Calculated properties

Crystal	Space group	System	Theory	Remark	Specific surface energy [J/m^2]
Li2 Nb1 O3	C2/m	(010) facet, film 4.4 angstroms in thickness	SevenNet-0 (machine-learned potential)	-	1.58
Er1 Si1 Ti1	P4/nmm	(001) facet, film 7.5 angstroms in thickness	GGA-PBEsol	-	0.72
Nb6Cr7	R-3m	(10-11) surface, 4.2 Å film	SevenNet-0 (machine-learned potential)	-	2.85
Cd6 S1 Se5	P31m	(10$\bar{1}$0) facet, film 6.4 angstroms in thickness	Stillinger-Weber (force field)	-	0.79
Au1 Cu3	I4/mmm	(100) facet, film 5.6 angstroms in thickness	EAM (force field)	-	1.43
Cu2 Nb1	P6/mmm	(11$\bar{2}$0) facet, film 10.6 angstroms in thickness	HSE06 hybrid DFT	doubtful: it includes the strain energy of another functional's geometry	2.26
Zr4CuAs	P4/mcc	(101) surface, 8.3 Å film	N12	doubtful: it includes the strain energy of another functional's geometry	1.86
Cu2 O1 Ti3	P4$_1$32	(001) facet, film 8.3 angstroms in thickness	GGA-PBEsol	-	2.30
Mo6 Ta1	R$\bar{3}$	(11$\bar{2}$0) facet, film 5.9 angstroms in thickness	r2SCAN meta-GGA	-	3.35
Hf5 N4	I4/m	(001) facet, film 9.1 angstroms in thickness	GGA-PBEsol	-	1.74
Ruddlesden-Popper Sr3Fe2O6	I4/mmm	(101) surface, 7.5 Å film	r2SCAN meta-GGA	not the ground state	0.86
Co4 Ni5	I4/mmm	(100) facet, film 3.7 angstroms in thickness	MACE-MPA-0 (machine-learned potential)	-	2.47
PoSe3	Im-3m	(001) surface, 14.7 Å film	SCAN+rVV10	doubtful: it includes the strain energy of another functional's geometry	0.38
TiV2	I4/mmm	(110) surface, 4.3 Å film	MEAM (force field)	-	2.77
O2 Pu2 S1	P$\bar{3}$m1	(11$\bar{2}$0) facet, film 7.6 angstroms in thickness	PBEsol+SOC	-	1.07
D019 Ti$_3$In	-	(10$\bar{1}$0) facet, film 10.1 angstroms in thickness	PET-OMat-S (machine-learned potential)	-	1.47